Computed values

Formula, Space group, Case, Method, Remark, Result
KSrBr3, R-3, "neutral Br vacancy, 30-atom cell, from the pure elements", HSE06, -, defect formation energy 4.32 eV
BaSrMgS2I2, No. 107, -, Hartree-Fock, -, volume per atom 34.5 Å³/atom
BaMnZnF6, No. 149, -, PBEsol, -, highest spin moment of any atom 4.444 μ_B
Sr3Pd6Sn3As2P, Fmm2, -, r²SCAN, -, volume per atom 21.5 Å³/atom
Nb4WC2N3, No. 156, "silicon at the carbon position (site 2 of 2), 25% Si", PBEsol, -, density of states within about 0.4 eV of the Fermi energy 0.343 states/eV per atom
Zr4Ti2BSb2, No. 38, -, r²SCAN, -, average distance between Zr and its 2 nearest neighbours 2.792 Å
SbScO3, R3m, -, r²SCAN, -, bulk modulus 88 GPa
NaLiSn2Br6, No. 146, "neutral lithium on the tin site (site 1 of 2), 30-atom cell", mBEEF, -, calculated largest energy gap near the Fermi level 2.244 eV; calculated HOMO-LUMO gap 0.026 eV
imiterite Ag2HgS2(010), -, 11.8 Å film, mTASK, -, conduction band minimum below the vacuum level 3.63 eV
La3Pd2Au3(010), No. 63, 10.5 Å film, HSE06, -, density of states within about 0.2 eV of the Fermi energy 0.625 states/eV per atom
Co2PtPd(100), No. 129, 4.0 Å film, PBEsol, -, magnetic moment 1.18 μB/atom
CdZn3Te4, Cm, "(010) surface, 8.7 Å film", HISS+SOC, -, calculated band gap 2.68 eV
Pd2B, No. 58, "phosphorus at the boron position, 1 in 8", HISS, -, density of states within about 0.4 eV of the Fermi energy 0.181 states/eV per atom
CuIn2PSe2, No. 119, "zinc at the copper position, 1 in 5", r2SCAN+D3(BJ), -, substitution energy E_sub 0.02 eV
CsLi3Ta4S12, No. 204, -, PBE0, -, calculated band gap 0.97 eV
Sc5Ir4In(101), No. 123, 9.2 Å film, PBEsol, -, surface energy σ 2.14 J m⁻²
Y2LuScO6, No. 187, "nitrogen at the oxygen position (next to 3 Lu), 1 in 18", MACE-MPA-0 (machine-learned potential), -, substitution energy E_sub 4.84 eV
La3MnGaSe7, No. 173, "phosphorus at the selenium position (site 2 of 3), 1 in 28", HSE06, not the ground state; doubtful: it includes the strain energy of another functional's geometry, substitution energy E_sub 2.70 eV
rhombohedral graphite (C), R-3m, "Ge substituting for C, 1 in 64", rVV10, -, calculated HOMO-LUMO gap 0.037 eV
ZrS, P4/nmm, "Sc substituting for Zr, 1 in 16", PBEsol, -, density of states within about 0.4 eV of the Fermi energy 0.587 states/eV per atom
Sc3CoIn2, P4/mmm, -, optB88-vdW, "doubtful: a missing or small moment may come from starting with too little spin, or none", magnetic moment 0.08 μB/atom
CoIrSb2P2, Pc, -, PET-OMat-S+D3(BJ) (machine-learned potential), -, ΔHf -0.50 eV atom⁻¹
LiTaCoGa(110), No. 216, 8.3 Å film, PBEsol, -, work function Φ 3.45 eV
Pd2InGa, P4/mmm, -, PBEsol, -, density of states within about 0.4 eV of the Fermi energy 0.342 states/eV per atom
Pd2Au8Ag, -, "(110) film, about 8 Å thick (on the ordered crystal's own axes), with Ni for the outermost Au", vdW-DF-cx, -, density of states within about 0.2 eV of the Fermi energy 0.752 states/eV per atom; near-EF spin polarization -53.01 %; highest spin moment of any atom 0.522 μ_B
SiN2, Pa-3, "(001) surface, 11.1 Å film", HSEsol, -, optical absorption of the free-standing film at λ = 589 nm 0.000 %; optical absorption of the free-standing film at λ = 193 nm 2.759 %
CsYZnTe3, No. 63, "hafnium at the yttrium position, 1 in 6", r²SCAN, -, unit-cell parameter a 4.400 Å; b 17.08 Å; unit cell dimension c 11.66 Å; average bond length at the dopant site (6 nearest neighbors) 2.971 Å; change in average atomic volume -1.218 %
B5N4P, No. 44, -, r²SCAN, -, unit-cell parameter a 2.690 Å; b 13.60 Å; unit cell dimension c 3.802 Å
NbOsSb, No. 216, "neutral osmium interstitial, 24-atom cell", r²SCAN, "doubtful: the moment doesn't fit the electron count, so bands are partly filled on this k-mesh", net μ_spin per cell 1.778 μ_B; highest spin moment of any atom 0.211 μ_B
Sc4N2Se3, No. 12, -, PBEsol, -, modulus of rigidity (Hill average) 47.49 GPa; Young's modulus E in the Hill approximation 120.4 GPa; polycrystalline Poisson's ratio ν (Hill average) 0.268; polycrystalline longitudinal sound velocity 5.810 km/s; polycrystalline transverse sound velocity 3.273 km/s
V2Cr3MoMn6, I4mm, -, SevenNet-l3i5 (machine-learned potential), -, ΔHf -0.17 eV atom⁻¹
beta-ZrSi(100), No. 63, 9.3 Å film, AM05, -, density of states within about 0.2 eV of the Fermi energy 0.721 states/eV per atom